Simulation summary

Crystal & Space group & Theory & Relative mass increase Δm/m$_{0}$ for the first Mg uptake step [%] \\
\hline
Ti$_{2}$SiC & R$\bar{3}$m & r2SCAN & 5.1 \\
Cu$_{2}$Ti$_{2}$Th$_{2}$O & I4/mmm & r2SCAN & 1.7 \\
InSc$_{2}$O & P6$_{3}$/mmc & r2SCAN & 16.5 \\
Al$_{3}$Mo & Immm & r2SCAN & 68.7 \\
ScB$_{3}$ & Pmma & r2SCAN & 6.3 \\
InLu$_{3}$O & Pm$\bar{3}$m & r2SCAN & 3.3 \\
ScNbGaC & P-6m2 & r2SCAN & 2.2 \\